DFT results

## SnAu in P63/mmc, NiAs structure, under uniaxial tensile stress along [0001]
r2SCAN meta-GGA results
shortest Au-Au distance (among the unstrained crystal's neighbours, at the highest stress): 2.99 Å
longest Au-Au distance (among the unstrained crystal's neighbours, at the highest stress): 2.99 Å
shortest Au-Sn distance (among the unstrained crystal's neighbours, at the highest stress): 2.88 Å
longest Au-Sn distance (among the unstrained crystal's neighbours, at the highest stress): 2.88 Å